DFT results

r2SCAN on HSE06 geometries run on InGaZnO4 (space group P2/m), Ga on Zn's site next to Li on Zn's site, Ga and Zn ordered in rows, charge +1, spin 1/2, about C1 symmetry, nucleus: In with 6 O at 2.15 to 2.26 Å, 3.11 Å from the atom with the most spin (remark: the isotropic part lacks core polarization) finished: indium-115 isotropic HFC constant = -16.1 MHz, axial component of the ¹¹⁵In hyperfine tensor, (A∥ − a_iso)/2 = -0.47 MHz